Calculated properties

| compound | space group | method | remark | net magnetic moment [μB per atom] |
|---|---|---|---|---|
| TbFe2B2 | I4/mmm | r²SCAN | 4f moments left out; the magnetic order is undecided | 0.0 |
| trigonal Tm2O2(CN2) | P-3m1 | r²SCAN | 4f moments left out | 0.0 |
| monoclinic Hg4In5Te | C2/m | r²SCAN+rVV10 | - | 0.0 |
| tetragonal LaCu2Ge2 | I4/mmm | r²SCAN | - | 0.0 |
| K2Sn2S5 | C2/c | r²SCAN+rVV10 | - | 0.0 |
| Li2Sr2Nb3O10 | I4/mmm | r²SCAN+rVV10 | - | 0.0 |
| monoclinic Al2GeO4(OH)2 | C2/c | r²SCAN | - | 0.0 |
| cubic Sc6Al2C | Fm-3m | r²SCAN | - | 0.0 |
| tetragonal Nb5Ge3 | - | r²SCAN | - | 0.0 |
| AgZnGaS3 | C2221 | r²SCAN | - | 0.0 |
| HfTeS | P3m1 | vdW-DF-cx | - | 0.0 |
| rhombohedral bismuth telluride | R-3m | rev-vdW-DF2 | - | 0.0 |
| tetragonal Co6AlGe | P4/mmm | r²SCAN | - | 1.1 |
| V3Al2C | P4132 | r²SCAN | - | 0.0 |
| monoclinic Y2Mo3Ge4 | P21/c | r²SCAN | - | 0.0 |
| orthorhombic ZrSeBr | Pmmn | rev-vdW-DF2 | - | 0.0 |